DFT results

Q: What does HISS give for a (V_O + 2H) defect near the interface of orthorhombic HfO2(100) on an amorphous SiO2 layer (0.7 Å into the orthorhombic HfO2 from interface 1) (remark: one site in one model; shallow levels aren't counted; the passivant doesn't stay bonded at the defect; a charge that is stable in HSE06 wasn't tried in r2SCAN; its depth differs with its charge)?
A: The stable charge with the Fermi level at the VBM of orthorhombic HfO2 is 4 e and the stable charge with the Fermi level at the CBM of orthorhombic HfO2 is -1 e.